Task: estimate the r2SCAN+rVV10 result for P-3m1 CaCd2P2(10-11) on I-42d MgGeP2(110).
Answer: work of interfacial separation 0.61 J/m^2, shortest nearest-neighbor distance across the interface 2.25 Å and interface dipole Δ -0.68 eV

Task: estimate the r2SCAN+rVV10 result for trigonal hafnium ditelluride (0001) grown on tetragonal cadmium germanium arsenide (110) (remark: this method failed a lab check: work of separation).
Answer: work of interfacial separation 0.24 J/m^2